{"formula": "cubic RbKSn4", "sg": "F-43m", "case": "compare: mixture", "xc": "RPBE against the same mixture", "energy in RPBE above the mixture of its competing phases [meV per atom]": 91}
{"formula": "monoclinic Ga2GeO5", "sg": "C2/m", "case": "compare: mixture", "xc": "RPBE against the same mixture", "energy in RPBE above the mixture of its competing phases [meV per atom]": -10}